Within r2SCAN+rVV10, C30H24MnN4O8 (space group P-1) is found to have a bulk modulus divided by modulus of rigidity of 2.34, a speed of longitudinal sound waves of 4.22 km s⁻¹, a speed of sound (transverse waves) of 2.20 km s⁻¹, an average elastic wave velocity vm of 2.46 km s⁻¹, a Debye temperature of 345 K and a minimal lattice thermal conductivity (k_min) of 1.1 W/m·K.
Within r2SCAN meta-GGA, Co3Ge4 (space group C2/m) (remark: metallic, and in good metals electrons carry most of the heat) is found to have a bulk modulus divided by modulus of rigidity of 1.96, a speed of longitudinal sound waves of 5.29 km s⁻¹, a speed of sound (transverse waves) of 2.92 km s⁻¹, an average elastic wave velocity vm of 3.25 km s⁻¹, a Debye temperature of 401 K and a minimal lattice thermal conductivity (k_min) of 1.1 W/m·K.